Compound  Symmetry  Case  Theory  Result
Mn2NiPt9  P-3m1  +0.8% biaxial strain in the (0001) plane  PBEsol  V/N 14.5 Å^3/atom
lanthanum scandium indium nitride LaScIn2N4  C2/m, #12  -  PBEsol  hole effective mass (harmonic mean over directions) 0.619 m_0; shear modulus (VRH average) 60.18 GPa; Hill Young's modulus EH 157.4 GPa; ν_VRH 0.307; polycrystalline longitudinal sound velocity 5.503 km s⁻¹